Simulation summary

Calculations on a gold atom occupying a hafnium lattice site in monoclinic HfO<sub>2</sub> (space group P2<sub>1</sub>/c) (M<sub>tot</sub> = 1 μ_B at q = -2, M<sub>tot</sub> = 0 μ_B at q = -3) with HISS + one-dimensional multiphonon theory with HSE06 coupling (remark: it has rearranged away from the named sites; the carrier changes its orbital on the way; one vibration describes it poorly; such values missed their lab check badly, and real capture can be far faster) yield a direct multiphonon capture cross-section at 300 K (electron capture at charge -2) of 5.9e-22 cm².
Calculations on Si on N's site in wurtzite GaN (space group P63mc) (net spin 1 μB at charge +2 and 2 μB at charge +1, in a metastable form at charge +2) with HISS + one-dimensional multiphonon theory with HSE06 coupling (remark: one charge is never the lowest (negative U); the same atoms are lower as another defect; the carrier changes its orbital on the way; from an extrapolated curve; other routes probably dominate; such values missed their lab check badly, and real capture can be far faster) yield a direct multiphonon capture cross-section at 300 K (hole capture at charge +1) of 2e-19 cm².